Calculations on YZnGa in P63/mmc with DFT (r2SCAN) yield an E_form of -0.67 eV per atom. With PET-MAD-S 1.6 (machine-learned potential), we obtain for NaBaLaBr₆ in P3 (-0.5% biaxial strain in the (0001) plane) a cell volume per atom of 30.5 A^3/atom. With optB88-vdW+U+SOC, we obtain for Gd₂AgZn in P4/mmm (+2% biaxial strain in the (001) plane) a DOS within ~0.2 eV of EF of 0.724 states/eV per atom, a largest local magnetic moment (spin contribution) of 6.976 Bohr magnetons and a maximum absolute local orbital moment of 0.004 Bohr magnetons. With LAK, we obtain for δ-AuSn in P6₃/mmc (+1.5% uniaxial strain along [0001], other dimensions held) (remark: doubtful) an energy difference ΔE with respect to the unstrained lattice of 1.650 meV atom⁻¹.